Simulation summary

Crystal, Case, Theory, Remark, Result
bare Au(111), "etch step CF4(g) → CF3 (on 1 Au) + F (on 3 Au) (CF4 breaking its C-F bond), 1.16 nm² cell", r2SCAN+rVV10, -, "zero-point energy correction to the activation barrier, relative to the adsorbed state -0.11 eV; zero-point energy correction to the transition-state energy, relative to the separated reactants -0.11 eV; ZPE correction to the adsorption energy before reaction 0.01 eV; difference in zero-point vibrational energy between the product and the separated reactants -0.07 eV"
amorphous SiO2 with 4.1 F per nm², "etch step (*O)SiF3 + HF(g) + HF(g) → *OH + HF(g) + SiF4(g) (HF breaking the last Si-O back bond, with a second HF as the proton's relay; once the site has reacted with 2 HF), at the Si that starts bonded to F at 1.56, F at 1.57, F at 1.57 and O at 1.60 Å, whose 1.60 Å bond breaks, 1.45 nm² cell", r2SCAN+rVV10, "one patch of a glass that a learned potential made; one site of one small amorphous model; the surface is metastable, as it has a lower form", "ΔZPE‡ (relative to the adsorbed state) -0.08 eV; ZPE correction to the transition-state energy relative to the separated reactants 0.08 eV; ZPVE correction to ΔE_coads of the two molecules in the pre-reaction state 0.17 eV; zero-point vibrational energy (ZPVE) correction to the reaction energy, with reactants and products at infinite separation 0.07 eV"
pristine RuO2(110) surface, "reaction H2 → H* + H* (dissociative adsorption), 1.18 nm² surface cell", r2SCAN+rVV10, r2SCAN+rVV10's magnetism here may be an artefact, "ΔZPE‡ (transition state minus adsorbed state) -0.04 eV; zero-point energy correction to the transition-state energy relative to the separated reactants 0.12 eV; ZPE correction to the adsorption energy of the unreacted adsorbed state 0.16 eV; zero-point vibrational contribution to the energy of reaction, with the separated reactants as the zero of energy and the product as the final state 0.23 eV"
4H-SiC(0001) with bilayer-height steps and H termination away from the reaction site, "reaction H(g) + SiH2Cl* → SiH2* + HCl(g) (abstraction by a radical) at a surface C atom at a step's edge, C-H at a neighbouring site, 2.62 nm² periodic surface cell", r2SCAN+rVV10, -, "ΔZPE‡ (transition state minus adsorbed state) -0.01 eV; zero-point energy correction to the transition-state energy relative to the separated reactants 0.03 eV; ZPE correction to the adsorption energy of the unreacted adsorbed state 0.04 eV; ZPE contribution to the overall reaction energy, with reactants and products both at infinite separation 0.09 eV"